Computed values

Calculations on cubic BN (F-43m) with Ge on 3.12% of the N sites (2.7×10²¹ cm⁻³) (periodic array of neutral dopants, at the undoped r2SCAN lattice, site symmetry 3m, no spin-orbit coupling) with LAK on r2SCAN geometries (remark: not checked against measurements; another form is close in energy, and other methods may prefer it) yield a shift on doping of the lowest level into which the conduction band edge splits (minority spin) of -0.089 eV, a spectral weight of the lowest level into which the conduction band edge splits (minority spin) of 31 %, a shift on doping of the second-lowest level into which the conduction band edge splits (minority spin) of 0.082 eV and a spectral weight of the second-lowest level into which the conduction band edge splits (minority spin) of 65 %.

With TASK on r2SCAN geometries, we obtain for In<sub>2</sub>O<sub>3</sub> in the Ia-3 structure with 3.12% substitution of In by Se (9.5×10²⁰ cm⁻³) (ordered array of neutral impurities, 6 nearest-neighbor O, pure host's r2SCAN lattice, local symmetry 1, spin-orbit coupling neglected) (remark: not checked against measurements; another form is close in energy, and other methods may prefer it) a shift on doping of the lowest level into which the conduction band edge splits of -2.271 eV, a spectral weight of the lowest level into which the conduction band edge splits of 8 %, a shift on doping of the second-lowest level into which the conduction band edge splits of 0.076 eV and a spectral weight of the second-lowest level into which the conduction band edge splits of 86 %.